the reaction N(CH3)3* + O* → CH3N(CH2)CH3* + OH* on Mo(110) | rev-vdW-DF2 (remark: this method missed its lab check) | activation barrier with respect to the separately adsorbed reactants: 1.37 eV
single Pt adatom on clean α-Al2O3(0001) | DFT (PBEsol) (remark: the same calculation in r2SCAN+rVV10 missed its lab check on metal adatoms) | adatom adsorption energy, E_ads = E(slab+atom) − E(slab) − E(atom): -2.536 eV
ZnInGaO4 (R3m), Li on In's site, ordered model, charge -2 | DFT (r2SCAN) | radial distance R of the 3 nearest O atoms from Li: 2.24 angstrom | distance from Li to each of its 4th through 6th closest O neighbors: 2.27 angstrom
clean cobalt (0001) surface, ordered monolayer of the phosphonic acid C4H11O3P (R-PO(OH)2 → RPO3H* + ½ H2, R = butyl), 3.81 molecules per nm², 1 per cell | BEEF-vdW on rev-vdW-DF2 geometries (remark: this kind of calculation missed its lab check; such changes were mostly too negative) | Φ_coated − Φ_uncoated: -1.35 eV